WC gives substitutional Mn ($\mathrm{Mn_{Ta}}$) in bcc elemental tantalum (doped with 12.5% manganese) a density of states within about 0.4 eV of the Fermi level of 1.188 states/eV per atom.
SCAN gives trisilver tetroxide (Ag$_{3}$O$_{4}$) (space group P2$_{1}$/c, #14) (remark: doubtful) a density of states within about 0.4 eV of the Fermi level of 0.391 states/eV per atom.